bare Si0.5Ge0.5(100) slab with surface dimers buckled in a p(2 × 2) pattern, surface Si atom (bonded to Si and Ge, and to O of the adsorbate; 0.6 Å below the adsorbate-free surface's top heavy atom) beside reacted O3 (split into 3 × O (on Si)), 0.82 nm⁻² coverage by r²SCAN ΔSCF on r²SCAN+rVV10 geometries (remark: one random arrangement of the alloy; other products may be lower; less sure, as electrons probably drifted into a level that the hole pulls down) -> binding energy Eb of the silicon 2p3/2 level with respect to the vacuum level of the surface without adsorbates (calibrated to one measured line) 105.34 eV, Si 2p3/2 binding energy shift relative to the substrate peak 1.13 eV, final-state component of the Si 2p3/2 CLS (referenced to the substrate line) 0.13 eV
bare β-Si3N4 (0001) surface, surface Si atom (bonded to 3 N, and to O of the adsorbate; 0.3 Å below the adsorbate-free surface's top heavy atom) beside intact adsorbed dicobalt hexacarbonyl tert-butylacetylene, 0.67 nm⁻² coverage by PBEsol ΔSCF on r²SCAN+rVV10 geometries (remark: its lab check passed, but had no case like this; the surface is metastable, as it has a lower form; partly dissociated, with a bond stretched by over 18%; at best metastable, as a reacted form is lower; a bond of the surface opens) -> binding energy Eb of the silicon 2p3/2 level with respect to the vacuum level of the surface without adsorbates (calibrated to one measured line) 107.41 eV, Si 2p3/2 binding energy shift relative to the substrate peak 0.69 eV
bare Si(111), with adatoms and rest atoms (2×2), surface Si atom (bonded to H and 3 Si; 1.1 Å below the adsorbate-free surface's top heavy atom) beside reacted H2S (split into SH (on Si) and H (on Si)), coverage 0.65 per nm² by r²SCAN ΔSCF on r²SCAN+rVV10 geometries (remark: its lab check passed, but had no case like this; the real surface's full reconstruction is left out; other products may be lower) -> binding energy Eb of the silicon 2p3/2 level with respect to the vacuum level of the surface without adsorbates (calibrated to one measured line) 104.29 eV, Si 2p3/2 binding energy shift relative to the substrate peak 0.21 eV, initial-state contribution to the Si 2p3/2 core-level shift relative to the substrate peak -0.10 eV, final-state component of the Si 2p3/2 CLS (referenced to the substrate line) 0.31 eV
NH2-terminated α-cristobalite SiO2(101) (4.9 NH2/nm²), surface Si atom (bonded to 3 O, and to O of the adsorbate; 1.6 Å below the adsorbate-free surface's top heavy atom) beside reacted CO (turned into CH2NO (with NH2 from the slab, on Si)), 0.61 nm⁻² coverage by HSE06 ΔSCF on r²SCAN+rVV10 geometries (remark: its lab check passed, but had no case like this; one of several forms of this termination; the surface is metastable, as it has a lower form; other products may be lower) -> binding energy Eb of the silicon 2p3/2 level with respect to the vacuum level of the surface without adsorbates (calibrated to one measured line) 107.34 eV, Si 2p3/2 binding energy shift relative to the substrate peak 0.30 eV
clean NiSi(010) slab (Miller indices referred to the Pnma cell with b shortest), surface Si atom (bonded to 4 Ni and Si, and to N of the adsorbate; level with the adsorbate-free surface's top heavy atom) beside intact adsorbed MeNH2, 0.89 nm⁻² coverage by PBEsol ΔSCF on r²SCAN+rVV10 geometries (remark: its lab check passed, but had no case like this; the thin slab distorts; the surface is metastable, as it has a lower form) -> BE(Si 2p3/2) relative to the Fermi edge with single-line experimental calibration 99.99 eV, Si 2p3/2 binding energy shift relative to the substrate peak 0.23 eV